Computed values

(CH₃)₃CN/Mo(110) (lateral cell area: 1.12 nm²) was studied in optB88-vdW//rev-vdW-DF2 (remark: not checked against measurements; a forced packing, past saturation), where its average formation energy ΔE_form per adsorbed species at 4.5 adsorbates/nm², with gaseous CH₄, NH₃ and H₂ as references equals 1.76 eV.
Within RPBE//rev-vdW-DF2, SiH₃/Ru(0001) (lateral cell area: 1.02 nm²) is found to have an average formation energy per adsorbate at a coverage of 1.0 nm⁻², relative to gas-phase SiH₄ and H₂ of -1.96 eV, an average formation energy per adsorbate at a coverage of 5.9 nm⁻², relative to gas-phase SiH₄ and H₂ of -1.59 eV and an average formation energy per adsorbate at a coverage of 6.9 nm⁻², relative to gas-phase SiH₄ and H₂ of -1.32 eV.
Within optB88-vdW//rev-vdW-DF2, Ir(211) with an adlayer of B atoms (lateral cell area: 1.09 nm²) (remark: the surface itself rearranges) is found to have an average formation energy per adsorbate at a coverage of 11.0 nm⁻², relative to gas-phase BH₃ and H₂ of -1.34 eV and an average formation energy per adsorbate at a coverage of 20.1 nm⁻², relative to gas-phase BH₃ and H₂ of -1.17 eV.
Cl adlayer on the Si-terminated Mo₃Si(110) surface (lateral cell area: 1.35 nm²) was studied in r2SCAN+rVV10//rev-vdW-DF2 (remark: not checked against measurements), where its average formation energy per adsorbate at a coverage of 0.7 nm⁻², relative to gas-phase Cl₂ equals -2.04 eV, its average formation energy per adsorbate at a coverage of 3.0 nm⁻², relative to gas-phase Cl₂ equals -2.08 eV, its average formation energy per adsorbate at a coverage of 4.4 nm⁻², relative to gas-phase Cl₂ equals -2.07 eV, its average formation energy per adsorbate at a coverage of 5.9 nm⁻², relative to gas-phase Cl₂ equals -2.09 eV, its average formation energy per adsorbate at a coverage of 7.4 nm⁻², relative to gas-phase Cl₂ equals -2.06 eV and its average formation energy per adsorbate at a coverage of 8.9 nm⁻², relative to gas-phase Cl₂ equals -1.96 eV.
Within r2SCAN+rVV10//rev-vdW-DF2, a layer of Mo adatoms on the Si-terminated (101̄1) surface of hexagonal MoSi₂ (lateral cell area: 1.07 nm²) (remark: not checked against measurements; the surface itself rearranges; at best metastable in rev-vdW-DF2; may be far too high, as forms that rebuild the surface were set aside) is found to have an average formation energy per adsorbate at a coverage of 19.7 nm⁻², relative to bulk Mo of 0.67 eV.
an adlayer of atomic H on Ni/Si-terminated NiSi(010) (axes b < a < c) (1.16 nm² cell) was studied in optB88-vdW//rev-vdW-DF2 (remark: not checked against measurements; the surface itself rearranges; at best metastable in rev-vdW-DF2; may be far too high, as forms that rebuild the surface were set aside), where its average formation energy per adsorbate at a coverage of 20.8 nm⁻², relative to gas-phase H₂ equals -0.04 eV.
Within optB88-vdW//rev-vdW-DF2, a cyclopentadienyl (Cp) adlayer on Ni(111) (lateral cell area: 1.32 nm²) (remark: not checked against measurements) is found to have an average formation energy per adsorbate at a coverage of 0.8 nm⁻², relative to gas-phase CH₄ and H₂ of 4.22 eV, an average formation energy per adsorbate at a coverage of 1.5 nm⁻², relative to gas-phase CH₄ and H₂ of 4.29 eV, an average formation energy per adsorbate at a coverage of 2.3 nm⁻², relative to gas-phase CH₄ and H₂ of 4.34 eV and an average formation energy per adsorbate at a coverage of 3.0 nm⁻², relative to gas-phase CH₄ and H₂ of 4.46 eV.
an adlayer of Cp on Si-terminated C49-TiSi2(021) (axes a < c < b) (1.36 nm² cell) was studied in RPBE//rev-vdW-DF2 (remark: not checked against measurements; the surface itself rearranges), where its average formation energy per adsorbate at a coverage of 3.7 nm⁻², relative to gas-phase CH₄ and H₂ equals 7.11 eV.
Within rev-vdW-DF2, a layer of adsorbed methylcyclopentadienyl on Rh(111) (lateral cell area: 1.57 nm²) (remark: not checked against measurements; a forced packing, past saturation) is found to have an average formation energy per adsorbate at a coverage of 4.5 nm⁻², relative to gas-phase CH₄ and H₂ of 5.72 eV.
an adlayer of ZrCp on Si-terminated ZrSi2(021) (axes c < a < b) (lateral cell area: 1.53 nm²) was studied in RPBE//rev-vdW-DF2 (remark: not checked against measurements; at best metastable in rev-vdW-DF2; a forced packing, past saturation), where its adlayer formation energy per adsorbate at 6.6/nm², with bulk Zr, gaseous CH₄ and gaseous H₂ as reference states equals 6.95 eV.
the Al-terminated (110) facet of γ-phase TiAl with adsorbed C atoms (lateral cell area: 1.37 nm²) was studied in rev-vdW-DF2 (remark: not checked against measurements), where its average formation energy per adsorbate at a coverage of 0.7 nm⁻², relative to gas-phase CH₄ and H₂ equals 1.24 eV.
Si adlayer on the mixed Co/Si-terminated CoSi₂(110) surface (lateral cell area: 1.21 nm²) was studied in r2SCAN+rVV10//rev-vdW-DF2 (remark: not checked against measurements; at best metastable in rev-vdW-DF2), where its average formation energy per adsorbate at a coverage of 16.5 nm⁻², relative to gas-phase SiH₄ and H₂ equals -0.24 eV.